With r2SCAN, we obtain for wurtzite Al0.75Sc0.25N with Gd on 8.33% of the cation sites (stress-free, one quasi-random Al32Sc12Gd4N48 cell) a longitudinal wave velocity along the c axis at constant electric displacement of 8.29 km/s.

Calculations on wurtzite Al0.75Sc0.25N with Y on 16.7% of the cation sites ((0001) film at 0% biaxial strain, one quasi-random Al28Sc12Y8N48 cell) with r2SCAN+rVV10 (remark: not checked against measurements) yield a longitudinal wave velocity along the c axis at constant electric displacement of 8.07 km/s.